First-principles data

With r2SCAN meta-GGA, we obtain for the Y-Zn-Ga compound Y3Zn9Ga2 (space group Immm) a spectral extent of optical hyperbolicity of 0.00 eV and a mean imaginary dielectric constant ε₂ due to interband transitions at wavelengths of 800 to 2500 nm of 44.